First-principles data

[r²SCAN with HSE06 band edges] Er in contact with α-Ga2O3(11-20) (remark: this method failed its lab check; 4f levels left out): electron barrier = -0.06 eV, hole barrier = 4.68 eV